First-principles data

BEEF-vdW gives a 2D slab of Sr<sub>2</sub>FeO<sub>3</sub>Br (P4/nmm, No. 129) (1 layer) (remark: doubtful) a work function Φ of 5.27 eV.
r²SCAN+rVV10+SOC gives ordered PbS<sub>0.5</sub>Te<sub>0.5</sub> (11-20) (R3m, No. 160) (12.8 Å film) an E<sub>vac</sub> − E<sub>CBM</sub> of 3.77 eV.
WC predicts that Cd substituting for Ga in Ga3VO7 (R3m) (1 in 9) has a theoretical largest gap near E<sub>F</sub> of 3.047 eV and a theoretical electronic gap between occupied and empty levels of 0.000 eV.
DFT (PBEsol) predicts that Mg<sub>3</sub>Ru (100) (I4/mmm, No. 139) (4.1 Å film) has a work function Φ of 3.28 eV.
HSE06 hybrid DFT gives GaAlAsSb (P1, No. 1) a theoretical largest gap near E<sub>F</sub> of 1.011 eV and a theoretical electronic gap between occupied and empty levels of 1.011 eV.
vdW-DF gives Ir<sub>2</sub>PdSn<sub>4</sub> (R-3m, No. 166) (remark: doubtful: it includes the strain energy of another functional's geometry) a formation enthalpy of -0.10 eV per atom.
DFT (PBEsol) gives Au<sub>2</sub>AgZn<sub>4</sub> (R-3m, No. 166) a mean atomic volume of 16.3 A^3/atom.
HISS gives a sheet of Re2SSe3 (P-1, triclinic) (3L) a VBM depth below vacuum of 6.02 eV.
MGGAC predicts that Mg<sub>2</sub>B (11-20) (P-3m1, No. 164) (6.3 Å film) has an average DOS within approximately ±0.2 eV of the Fermi level of 0.275 states/eV per atom.
PET-OMat-S (machine-learned potential) gives Co<sub>3</sub>Ga (I4/mmm, No. 139) a mean atomic volume of 11.4 A^3/atom.
PBEsol+D3 predicts that Mg<sub>2</sub>Cd<sub>3</sub>S<sub>3</sub>Se<sub>2</sub> (11-20) (R3m, No. 160) (4.1 Å film) has a theoretical minimum direct energy gap of 2.687 eV.
HSE06 hybrid DFT gives the (001) surface of Nb6Mo5Co (Immm) (13.5 Å film) a work function Φ of 4.66 eV.
optPBE-vdW predicts that Ti<sub>2</sub>Ru<sub>3</sub>Ga (P4/mmm, No. 123) (remark: doubtful: it includes the strain energy of another functional's geometry) has a formation enthalpy of -0.65 eV per atom.
DFT (PBEsol) gives Co<sub>Si</sub> in hexagonal Ti<sub>5</sub>Si<sub>3</sub> (1 in 12) an average DOS within approximately ±0.4 eV of the Fermi level of 0.797 states/eV per atom.
DFT (PBEsol) gives Cd substituting for Mg in MgSc2CSn (P2/m) (1 in 6) a substitution energy E<sub>sub</sub> of 1.06 eV.
HISS gives CsCrSe<sub>2</sub> (11-20) (R-3m, No. 166) (9.6 Å film) a theoretical band gap of 1.29 eV.